DFT results

Task: estimate the HSE06 hybrid DFT result for ZnGaAsS (space group R3m).
Answer: lattice thermal conductivity (LTC) along the highest-LTC direction, HSE06-BTE, 300 K 20.15 W m-1 K-1

Q: What does r2SCAN meta-GGA give for TaNbCu₂Al₂ (space group Amm2)?
A: The density is 8.72 g cm⁻³, the energy above the lowest-energy combination of other phases is 37 meV/atom, the atomisation energy per atom is 5.21 eV/atom and the density of states at the Fermi level is 0.45 per eV per atom.

Q: What does phonons alone in r²SCAN, at 300 K give for SrCdGa (space group C2/m)?
A: The electron mean free path λ at room temperature (r2SCAN) is 6.6 nm.

Q: What does r2SCAN meta-GGA give for ZnBeGe₂N₄ (space group Pc)?
A: The optical dielectric constant calculated with r2SCAN is 5.21.

Q: What does HSE06 hybrid DFT give for Li₂MgTiO₄ (space group I4̄m2)?
A: The calculated band-gap energy is 3.5 eV.

Q: What does r2SCAN meta-GGA give for HfCuSn (space group P6₃mc)?
A: The enthalpy of formation is -0.3 eV/atom.

Task: estimate the r²SCAN+rVV10 result for the (102) face of cotunnite-type calcium hydride (space group Pnma).
Answer: ionisation energy 5.4 eV

Q: What does r²SCAN+rVV10 give for SiAs4Se8 (space group F-43m)?
A: The enthalpy of formation is -0.2 eV/atom.

Task: estimate the r2SCAN meta-GGA result for Ca₄MgPb₃ (space group Im3̄m).
Answer: enthalpy of formation -0.5 eV/atom

Q: What does r2SCAN meta-GGA give for Sc₅OsZn₄ (space group R3̄m)?
A: The density is 6.25 g cm⁻³, the energy above the lowest-energy combination of other phases is 2 meV/atom, the atomisation energy per atom is 3.87 eV/atom and the density of states at the Fermi level is 0.56 per eV per atom.

Task: estimate the r2SCAN meta-GGA result for Ti5Si4 (space group P41212).
Answer: spectral width of the hyperbolic region 0.00 eV, C*ab 5, lightness L* 76, redness (a*) 0.00, CIELAB b* 5 and minimum plasma energy over polarizations 1.44 eV

Q: What does AMSET without the carriers' screening of phonons (r²SCAN's bands fitted to HSE06's, with spin-orbit coupling) give for ordered MgSe₀.₈S₀.₂ (space group Cmc2₁) (temperature: 900, bands: hse06, carriers: electrons, doping: 19)?
A: The AMSET electron drift mobility at T = 900 K is 31 cm²/(V s), the electron mobility μe at 900 K along the second-highest-mobility axis (AMSET) is 31 cm²/(V s), the fraction of electron scattering due to polar phonons in the pure crystal at 900 K is 95 %, the polar optical phonon scattering rate of electrons in the pure crystal at 900 K is 221.1 per ps, the electron mobility at n = 10¹⁹ cm⁻³ and 900 K (AMSET) is 27 cm²/(V s) and the AMSET n-type conductivity at 900 K for n = 10¹⁹ cm⁻³ is 43 S/cm.